Crystal & Space group & Case & Functional & Remark & ¹³C hyperfine A-tensor eigenvalue closest to zero [MHz] & Middle principal component of the carbon-13 HFC tensor (ordered by magnitude) [MHz] & Largest-magnitude principal value of the ¹³C hyperfine tensor [MHz] & Core contribution to A_iso(¹³C) [MHz] \\
\hline
4H-silicon carbide & P6_3mc & gold atom occupying a silicon lattice site, 4H polytype, charge +1, spin 1, on the hexagonal site of Si, about Cs symmetry, nucleus: C with 3 Si at 1.86 Å and 1 Au at 2.14 Å, with the most spin & HSE & the ground state is unsure & 3.24 & 6.77 & 56.8 & -21.4 \\